First-principles data

According to PBEsol0, triclinic GaAlIn2Se6 in P1 (+2.25% uniaxial deformation along [001]) has a calculated minimum vertical band gap of 2.520 eV.